When the fragmentation of an isolated SnCl4(OH2) molecule into SnCl4⁻ and H2O upon electron attachment is calculated with r2SCAN-D4//ωB97X-D3(BJ) (remark: not checked against measurements), the minimum energy thermochemically required for the reaction at 0 K is -2.28 eV.
When one Mg solute atom at a substitutional site 1.9 Å under the FM Co(0001) surface is calculated with r2SCAN+rVV10 on rescaled rev-vdW-DF2 geometries (remark: the same calculation in rev-vdW-DF2 missed its lab check on pure metals), the incorporation energy of Mg in place of Co with respect to crystalline Mg and ferromagnetic crystalline Co is 1.15 eV and the energy of segregation from the corresponding site 4.0 Å deep to this site (negative if favorable) is 0.08 eV.
We ran PBEsol on HSE06 geometries on a vacancy of Hf next to a vacancy of O in HfZrO4 (space group Pc) (polar orthorhombic phase, Hf and Zr in alternate (001) planes, charge -1, spin 1/2, on the O site with 2 Hf and 1 Zr at a mean 2.11 Å, about C1 symmetry, nucleus: O with 2 Zr at 2.04 to 2.15 Å and 1 Hf at 2.07 Å, 2.72 Å from the atom with the most spin) (remark: this charge is never the stable one) and found that its ¹⁷O hyperfine coupling (Axx + Ayy + Azz)/3 is -3.13 MHz, its ¹⁷O anisotropic hfi parameter (A∥ − a)/2 is -4.13 MHz, its quadrupolar coupling constant χ of oxygen-17 is 1.75 MHz and its spin density integrated over the atom's Voronoi cell is 0.025 electrons.
When the gas-phase dissociative electron attachment e⁻ + NMe2Pr → (CH3)2NCH2CH2⁻ + CH3 (parent molecule: N,N-dimethylpropylamine) is calculated with B2GP-PLYP-D3(BJ)//ωB97X-D3(BJ) (remark: not checked against measurements), the minimum energy thermochemically required for the reaction at 0 K is 3.53 eV.
When the Mg–Ir pair (neutral atoms, isolated) (lowest electronic state found, the interaction energy over the bare nuclei's repulsion) is calculated with scalar-relativistic r2SCAN (remark: not checked against measurements; lacks spin-orbit coupling, which matters here), the screening function at r = 0.9 Å is 0.0114, the screening function at r = 1 Å is 0.00796, the screening function at r = 1.1 Å is 0.00552, the screening function at r = 1.2 Å is 0.00383, the screening function at r = 1.3 Å is 0.00266 and the screening function at r = 1.4 Å is 0.00184.
We ran r2SCAN+SOC + Boltzmann transport with a constant relaxation time on LaRhSn (space group P-62m) (r2SCAN structure) (remark: the same calculation in r2SCAN missed its lab check on Hall coefficients for a constant mean free path) and found that its ordinary RH at 295 K (H ∥ a, low-field limit, negative if electron-like) is -0.331 ×10⁻¹⁰ m³/C, its ordinary weak-field Hall coefficient at 295 K with the field along the c axis (negative for electron-like carriers) is 7.76 ×10⁻¹⁰ m³/C and its 295 K ordinary Hall coeff. (low field, avg. over directions, − for electrons, + for holes) is 2.37 ×10⁻¹⁰ m³/C.
We ran DFT (r2SCAN) on a Si dangling bond (backed by three Si, a centre of the Pb family) near the interface of SiO2 on Si(111) (1.1 Å into the Si from interface 1) (remark: one site in one model; shallow levels aren't counted) and found that its Fermi-level-independent charge state within the band gap of Si is 0.00 e.
We ran DFT (r2SCAN) on an O atom (bonded to 1 In and 3 Zn at 1.96 to 2.12 Å) in amorphous indium zinc oxide with an atomic In:Zn ratio of 1:1 (defect-free, quenched sample 1) (remark: such values missed their lab check; a learned potential made the glass; the sign means little, as η is near 1) and found that its ¹⁷O quadrupole coupling constant (C_Q) is -2.58 MHz and its EFG asymmetry parameter η is 0.93.
When SrTiO3 (perovskite, 4 f.u. cell, 3 Ba in place of Sr) (lowest arrangement found, (001) film clamped to the lattice of LaNiO3, space group P4mm, pseudocubic axes a ≤ b) is calculated with r2SCAN+rVV10 (remark: not checked against measurements; for one orientation of the dopants), the a-axis lattice constant is 3.806 Å, the unit cell parameter b is 3.806 Å, the unit-cell dimension c is 4.315 Å, the V/Z is 62.50 Å³ and the ⟨B–X–B⟩ angle (B = octahedral cation, X = bridging anion) is 169.0 °.
We ran r2SCAN+rVV10 on one adsorbed Cu atom at an A-type step (square microfacet) of Cu(111) with an alternating Cu–Bi step edge (remark: the adatom is metastable, as it's lower once it enters or rearranges the surface; the added element's arrangement is assumed) and found that its closest Cu contact distance at the base of the step is 2.37 Å, its adatom Bader charge at the step's foot is 0.02 e and its magnitude of the Hirshfeld spin moment at the step's foot is 0.00 Bohr magnetons.
We ran DFT (r2SCAN) on a Zn atom (neighbours O at 1.94, 1.98 and 2.01 Å; H at 1.64 Å; nearest metal Zn at 2.90 Å; 1.64 Å from the defect) at an O vacancy holding one H (charge +1; as H on metal; the missing O was bonded to 2 In and 1 Zn; nearest metals Zn at 1.8 Å, In at 2.1 Å, Zn at 2.7 Å, In at 2.7 Å and Zn at 2.9 Å) in amorphous indium zinc oxide with an atomic In:Zn ratio of 1:3 (remark: such values missed their lab check; a learned potential made the glass; includes a lasting rearrangement of the glass; the sign means little, as η is near 1) and found that its electric quadrupole interaction constant C_Q(⁶⁷Zn) is 13.4 MHz and its EFG asymmetry parameter η is 0.92.
We ran ωB97M-V//ωB97X-D3(BJ) on the La + H⁻ dissociation channel of gas-phase LaH⁻ (remark: not checked against measurements; includes a large, rough spin-orbit shift; an atom's spin-orbit lowering may be too small) and found that its ΔE_diss(0 K) is 2.53 eV.
When dissociation of adsorbed SiCl3 into SiCl2* and Cl* on Si-terminated C54 TiSi2(111) is calculated with RPBE//rev-vdW-DF2 (remark: not checked against measurements), the energy change of the surface reaction, each species adsorbed on its own is 0.08 eV.
When the reaction N-H* + MoCl5 → N-MoCl4* + HCl on a-Si3N4 with 4.3 NH2/nm² and 4.3 NH/nm² (1.16 nm² cell) is calculated with optB88-vdW//r2SCAN+rVV10 (remark: r2SCAN+rVV10 missed its lab check on barriers; its edge-sharing tetrahedra may be unusually reactive; one patch of a glass that a learned potential made; the slab has a lower form), the ΔE‡ relative to the separated reactants is -1.02 eV.
We ran RPBE ΔSCF on r2SCAN+rVV10 geometries on a Br atom (bonded to Hf, and to Mo of the surface) of intact adsorbed HfBr4 on Mo(110) with half a monolayer of O adsorbed at three-fold hollows in a (2×1) pattern (coverage 0.89 per nm²) (remark: not checked against measurements; partly dissociated, with a bond stretched by over 18%) and found that its Br 3d5/2 BE shift (after adding the work function of the surface without adsorbates, reference: Br attached to Hf in HfBr4 vapor) is -1.97 eV.
We ran RPBE on rescaled rev-vdW-DF2 geometries on P-substituted Ru(0001) (one host atom replaced in the top layer) (remark: the same calculation in rev-vdW-DF2 missed its lab check on pure metals) and found that its substitution energy E_sub with PH3 gas minus 3/2 H2 as the P reservoir and solid Ru as the Ru reservoir is -1.16 eV and its energy of segregation from the corresponding site 4.2 Å deep to this site (negative if favorable) is -1.89 eV.